[r²SCAN shifted to the HSE06 gap] monoclinic K6AuH2F3 (C2/m): long-wavelength refractive index = 1.69, optical dielectric constant = 2.86, refractive index n (λ = 589 nm) = 1.77, optical birefringence (λ → ∞) = 0.073, optical anisotropy Δn (589 nm) = 0.127, Abbe number = 11
[r²SCAN+rVV10] NiGa2Se4 (P-3m1): separation of the two highest valence bands in the VBM spin channel = 0.00 eV
[r2SCAN] triclinic Cu2InAlSe2S2 (P1): average Bader volume per Cu atom = 14.8 Å3, average Bader volume per In atom = 19.4 Å3, average Bader volume per Al atom = 5.9 Å3, average Bader volume per Se atom = 30.9 Å3, average Bader volume per S atom = 27.0 Å3
[r2SCAN] monoclinic La2MoO6 (C2/c): m*_DOS (electrons) = 10 m_0, electron effective density of states (Nc) at room temperature = 8.1e+20 cm⁻³, energy separation to the next conduction band = 0.00 eV, hole effective mass = 3.2 m_0, hole density-of-states effective mass = 5.9 m_0, NV (300 K) = 3.6e+20 cm⁻³
[r²SCAN+rVV10] monoclinic Rb2MgThSe4 (P2/m): effective mass of electrons = 0.80 m_0
[r2SCAN] NaMg3(HPO4)2(PO4) (C2/c): hole effective mass at 13° from [101] = 14 m_0, hole effective mass at 21° from [10−1] = 28 m_0, m*h,b = 49 m_0
[r²SCAN+U] NaCu2CmF8 (I422): average Bader volume per Na atom = 8.1 Å3, average Bader volume per Cu atom = 10.2 Å3, average QTAIM atomic volume of Cm = 16.2 Å3, average Bader volume per F atom = 13.7 Å3
[r²SCAN+rVV10] cubic Fr2SnCl6 (Fm-3m): nearest-neighbour Sn–Cl distance = 2.45 Å, nearest-neighbour Fr–Cl distance = 3.69 Å